Calculated properties

r2SCAN+rVV10 gives As4SeS2 (R-3m, No. 166) a volume of 21.8 Å³ per atom.